Computed values

compound; theory; ideal work of separation [J/m2]; closest atomic contact across the interface [angstrom]
SiGe (110)/SnSb₂Te₄ (0001) interface; r2SCAN+rVV10; 0.710; 2.59